Sr₃Zn₃Ga (space group P1̄) by DFT (PBEsol) → frequency of the lowest Γ-point optical mode (negative values denote imaginary frequencies) 40.01 1/cm